First-principles data

DFT (r2SCAN) gives Au1 Mg2 (Pnma) a magnetic moment of 0.0 Bohr magnetons per atom. hybrid DFT (HSE06) gives CdSnAsP (I212121) a theoretical bandgap of 0.7 eV.